When the reaction O-H* + SiMe(OMe)3 → O-SiMe(OMe)2* + MeOH (first ligand exchange) on hydroxylated α-cristobalite SiO2(101) with 4.9 single silanols per nm² (1.63 nm² cell) is calculated with r2SCAN+rVV10, the lower bound on the transition state's imaginary frequency is 900 cm-1.